Computed values

With DFT (r2SCAN), we obtain for a Mo$_\text{Zn}$ center in B4 ZnO (q = +3, 1 unpaired spin) a d(Mo–O) to the closest O atom of 1.80 Å, a k$_{stretch}$(Mo–O) for the nearest O of 23.6 eV/Å², a d(Mo–O) for the 2nd–3rd nearest O atoms of 1.89 Å, a Mo–O stretching force constant for the 2nd to 3rd nearest O atoms of 14.0 eV/Å², a Mo–O distance (4th nearest O atom) of 1.98 Å and a Mo–O stretching force constant for the 4th nearest O atom of 9.8 eV/Å².